DFT results

Compound & Case & Functional & q_Hirshfeld(CH3 group) [e] & q_Hirshfeld(CH group) [e] & net Hirshfeld charge on the O atom [e] & Spin population (Hirshfeld) of the CH3 moiety & Spin population (Hirshfeld) of the CH moiety & Hirshfeld spin population on the O atom \\
\hline
gaseous MeCHO⁺ & doublet, cation of: acetaldehyde & ωB97X-D3(BJ) & 0.36 & 0.49 & 0.15 & 0.12 & 0.16 & 0.72 \\